BaAgI3 (001) (C2/m) (d_slab = 5.1 Å) was studied in optB88-vdW, where its electron affinity equals 3.06 eV.
The point defect V_Y^{0} in a sheet of YFBr2 (simulation box of 36 atoms) was studied in AM05, where its electron affinity equals 6.26 eV.